Crystal	Symmetry	Case	Theory	Remark	Result
gas-phase dissociative electron attachment e⁻ + Mo(MeCp)(CO)(NO) → Mo(CO)(NO) + MeCp⁻	-	-	ωB97M-V//ωB97X-D3(BJ)	not checked against measurements; the double hybrid and the other functionals disagree; a ground state's spin is unsure	thermodynamic threshold (T = 0 K) 2.96 eV
a-InGaZnO (In:Ga:Zn = 2:1:1)	-	Ga atom (neighbours O at 1.82, 1.88, 1.90 and 1.94 Å; nearest metal Zn at 3.00 Å), defect-free, quenched sample 2	HSE06 ΔSCF on r2SCAN geometries	not checked against measurements; a learned potential made the glass	Ga 2p binding energy relative to the average for gallium in the defect-free film -0.34 eV
α-cristobalite SiO2 (101) with silanol number αOH = 4.9 nm⁻² (single silanols)	-	surface O atom (bonded to H and Si, and to In of the adsorbate; donating an H bond to Cl; 0.1 Å above the adsorbate-free surface's top heavy atom) beside the adsorbed product of the step In-O-H* + HfCl4 → In-O-HfCl3* + HCl (earlier: InMe3 binds at O-H and loses Me as CH4, then H2O replaces the grafted group's Me with OH, releasing CH4 (twice)), coverage 0.61 per nm²	r2SCAN on r2SCAN+rVV10 geometries	the product may have lower forms	ground-state Bader charge of O -1.46 e; QTAIM charge of O in the presence of the core hole, including the hole's charge -0.89 e
adsorbate-free Mo(110) surface	-	ordered monolayer of the phosphonic acid C11H25O3P (R-PO(OH)2 → RPO3H* + ½ H2, R = undecyl), 4.09 molecules per nm², 2 per cell	r2SCAN+rVV10 on rev-vdW-DF2 geometries	this kind of calculation missed its lab check; such changes were mostly too negative	work function difference (coated minus uncoated) -2.45 eV
amorphous InGaZnO4 of low density (4.75 g/cm³)	-	O atom (of a hydroxyl; neighbours Ga at 1.81 Å (which has 4 O), Zn at 1.96 Å (4 O); H at 1.034 Å; 1.03 Å from the defect) at interstitial H (charge +1; as a hydroxyl; nearest metals Ga at 2.2 Å, Zn at 2.3 Å, Zn at 2.4 Å, In at 3.1 Å and Ga at 3.1 Å)	LAK ΔSCF on r2SCAN geometries	a learned potential made the glass; includes a lasting rearrangement of the glass; without the cell's charged background, about 0.2 eV higher per unit of positive charge	O 1s binding energy relative to the average for oxygen in the defect-free film 1.48 eV
β-Si3N4	P63/m	interstitial Si, net spin 1 μB at charge -3 and 0 μB at charge -4, in a metastable form at charge -4	HSE06	an unsure charge correction	mass-weighted atomic displacement between the relaxed -3 and -4 charge states 0.98 amu^½ Å; ΔR_max between charge states -3 and -4 0.07 Å
interstitial H near the interface of Hf0.5Zr0.5O2/SiO2 on Si(001)	-	6.5 Å into the Si from interface 1, the upper (001) face of Si against SiO2, bonded to 2 Si at charge +1, bonded to 1 Si at charge -1	HISS	one site in one model; its depth differs with its charge; the same calculation in HSE06 missed its lab check	defect level (+1/-1) above EV of silicon 1.07 eV
the aqueous equilibrium [Fe(NH3)3(H2O)3]³⁺ + NH3 ⇌ [Fe(NH3)4(H2O)2]³⁺ + H2O	-	-	ωB97M-V/SMD//B3LYP-D4 with 12 explicit outer waters	this method missed its lab check; the method's mean absolute error on like measurements is 1.8 log units	log stability constant (log₁₀ K) at 25 °C 2.0; standard molar Gibbs energy of reaction at 25 °C -11.2 kJ/mol
gaseous GeHEt	-	name: ethylhydridogermanium	ωB97M-V//ωB97X-D3(BJ)	-	energy change of the cation on relaxation from the neutral geometry -0.40 eV; change in anion energy upon geometry optimization from the neutral structure -0.05 eV
GaAs (110) surface, otherwise clean	-	reaction CH3* + H* → CH4(g) (recombinative desorption) at two top atoms that surface each other across a trough (Ga-CH3 and As-H), 1.35 nm² cell	RPBE//r2SCAN+rVV10	not checked against measurements	net reaction energy to the desorbed, separated products -1.08 eV; ΔE_rxn (adsorbed products, before desorption) -0.94 eV; desorption energy of the gaseous product -0.15 eV
bare Rh(111)	-	C atom (in C4MoO4; bonded to O and Mo; one of 2 alike) of reacted Mo(CO)6 (split into C4MoO4 (on Rh) and 2 × CO (on Rh)), coverage 1.01 per nm²	RPBE ΔSCF on r2SCAN+rVV10 geometries	its lab check passed, but had no case like this; other products may be lower	BE(C 1s) relative to the Fermi edge with single-line experimental calibration 284.97 eV
dissociative ionization of gaseous NbF5(CO) into NbF4(CO) + F⁺ + 2 e⁻ by electron impact	-	-	PBE0-D3(BJ)//ωB97X-D3(BJ)	not checked against measurements	thermodynamic threshold (T = 0 K) 22.47 eV
a-InGaZnO (In:Ga:Zn = 2:2:1)	-	In atom (neighbours O at 2.17, 2.19, 2.22, 2.24, 2.24 and 2.25 Å; nearest metal Ga at 2.93 Å; 2.3 Å from the defect) at interstitial H (charge +1; as a hydroxyl; nearest metals In at 2.3 Å, Ga at 2.6 Å, In at 2.6 Å, In at 2.7 Å and Ga at 2.9 Å)	r²SCAN	not checked against measurements; a learned potential made the glass; without the cell's charged background, about 0.2 eV higher per unit of positive charge; with the core hole its sign may differ	In 1s binding energy shift in the initial-state approximation, relative to the In mean in the pristine film 0.40 eV; ΔEB(In 1s, initial state) with respect to the same site in the defect-free cell 0.26 eV
interstitial N2 molecule in a-InZnO with In:Zn = 1:3	-	Fermi level at the conduction band minimum, against N2 gas	r²SCAN	a learned potential made the glass; not checked against measurements; without dispersion	SD of E_f over sites next to voids (q = 0) 0.46 eV
Ru(0001) (clean surface)	-	reaction Ru(tmm)(CO)3 → C7H5O3Ru* + H* (by C-H scission; Ru(tmm)(CO)3 = tricarbonyl(trimethylenemethane)ruthenium) at a full inhibitor layer of (dimethylamino)trimethylsilane (bound by SiMe3(NMe2) → SiC5H14N* + ½ H2; 1.9 per nm²), 1.57 nm² cell, gas at 10 Pa	transition-state theory on optB88-vdW//r2SCAN+rVV10	not checked against measurements; from a constrained structure, not a true saddle; the inhibitors move aside, over an unknown barrier; the rate leaves out the wait in a deeper state, so may be far too fast; the top may be a constrained point on the way into the layer; with estimated vibrations	log10 of the site-normalized net reaction rate in s⁻¹ at 150 °C, with competing channels neglected -11.6; log10 of the site-normalized net reaction rate in s⁻¹ at 250 °C, with competing channels neglected -9.7; log10 of the site-normalized net reaction rate in s⁻¹ at 350 °C, with competing channels neglected -8.4
gaseous Y(MeCp)3	-	name: tris(methylcyclopentadienyl)yttrium	r2SCAN-D4//ωB97X-D3(BJ)	not checked against measurements; more diffuse functions might bind the anion more	adiabatic electron affinity (EA_a) 0.42 eV; vertical detachment energy (VDE) of the anion 0.39 eV